rhombohedral RuIr4 (R-3m), (10-11) surface plane, 7.0 Å film by DFT (LDA) (remark: doubtful: it includes the strain energy of another functional's geometry) -> surface energy 3.8 J/m2